DFT results

- Ru(OH)* → RuO* + H* on Ru(10-15): harmonic transition-state theory on r2SCAN+rVV10//rev-vdW-DF2 (remark: the same calculation in rev-vdW-DF2 missed its lab check on barriers) base-10 logarithm of the forward reaction rate constant in s⁻¹ at 200 °C 2.6, base-10 logarithm of the forward reaction rate constant in s⁻¹ at 300 °C 4.5, base-10 logarithm of the forward reaction rate constant in s⁻¹ at 400 °C 5.8, log10 of the backward rate constant in site⁻¹ s⁻¹ at 300 °C and unit coverages -0.1
- CH3I* → CH3* + I* on Cu(111): r2SCAN+rVV10//rev-vdW-DF2 (remark: the same calculation in rev-vdW-DF2 missed its lab check) activation energy (Ea) relative to the adsorbed reactant state 0.44 eV, energy of the activated complex relative to the reactant in the gas phase -0.32 eV